{"compound": "SrScPt2In", "space_group": "I-4m2", "system": "Zr substituting for Sc, 1 in 5", "method": "r2SCAN meta-GGA", "average DOS within approximately ±0.4 eV of the Fermi level [states/eV per atom]": 0.640}
{"compound": "ordered In0.75Ga0.25As0.25P0.25Sb0.5", "space_group": "No. 38", "method": "r2SCAN meta-GGA", "E_f [eV/atom]": -0.2}
{"compound": "ScSeS", "space_group": "P21", "system": "(100) surface, 11.0 Å film", "method": "r2SCAN meta-GGA", "remark": "doubtful: the cell's symmetry or starting geometry may have kept it from a lower structure", "average DOS within approximately ±0.2 eV of the Fermi level [states/eV per atom]": 0.067}
{"compound": "YLi2RbCl6", "space_group": "No. 148", "system": "(11-20) face, film thickness 13.0 Å", "method": "HSE06 hybrid DFT", "electron affinity χ [eV]": 2.1}
{"compound": "BiAuPd14", "space_group": "No. 123", "system": "neutral Bi-on-Pd antisite (site 5 of 5), 32-atom host supercell, chemical potentials taken from the elemental phases", "method": "DFT (PBEsol)", "formation energy E_f [eV]": -0.7}
{"compound": "TiHf2Te6", "system": "neutral Te vacancy (next to 3 Hf) in a sheet, 27-atom host supercell, chemical potentials taken from the elemental phases", "method": "HSE06 hybrid DFT", "remark": "doubtful: it includes the strain energy of another functional's geometry", "formation energy E_f [eV]": 2.9}
{"compound": "antiperovskite InSc3N", "space_group": "No. 221", "system": "P replacing N, 1 of 8 replaced", "method": "DFT (PBEsol)", "average DOS within approximately ±0.4 eV of the Fermi level [states/eV per atom]": 0.469}
{"compound": "Ga4B2N4AsP", "space_group": "No. 8", "method": "DFT (PBEsol)", "G_VRH [GPa]": 104.8, "Young's modulus (Voigt–Reuss–Hill average) [GPa]": 260.0, "maximum zone-centre vibrational frequency of the computational cell [1/cm]": 838.2, "ΔH_mix relative to Ga2BN2P (Imm2) and Ga2BN2As (Imm2) [meV/atom]": 1.562, "Poisson's ratio (Hill)": 0.241, "empirically estimated Vickers hardness [GPa]": 15.82}
{"compound": "Ag4Sc", "space_group": "No. 87", "method": "HISS", "average DOS within approximately ±0.4 eV of the Fermi level [states/eV per atom]": 0.282}
{"compound": "Sn3HfS5Se3", "space_group": "No. 8", "system": "Te replacing Se (site 2 of 3), 1 of 6 replaced", "method": "r²SCAN+rVV10+SOC", "remark": "doubtful: it includes the strain energy of another functional's geometry", "energy of substitution [eV]": 0.6}
{"compound": "HfZrS2Te2", "space_group": "C2/m", "method": "rVV10", "bulk modulus K [GPa]": 30}
{"compound": "InLa2", "space_group": "No. 62", "system": "(001) face, film thickness 14.6 Å", "method": "DFT (PBEsol)", "WF [eV]": 3.2}
{"compound": "LaScGa2", "space_group": "P4/mmm", "system": "Li substituting for Ga, 5% Li", "method": "optPBE-vdW", "average DOS within approximately ±0.4 eV of the Fermi level [states/eV per atom]": 0.688}
{"compound": "ordered InAs0.2Sb0.8", "space_group": "No. 8", "system": "(010) face, film thickness 9.1 Å", "method": "HISS+SOC", "electron affinity χ [eV]": 3.6}
{"compound": "Ru2Zn5Ca3O12", "space_group": "No. 155", "method": "HSE06 hybrid DFT", "maximum local spin moment [μB]": 1.552}
{"compound": "ordered Zr0.5Ti0.5PtPd2", "space_group": "No. 123", "method": "r2SCAN meta-GGA", "calculated band-gap energy [eV]": 0.0}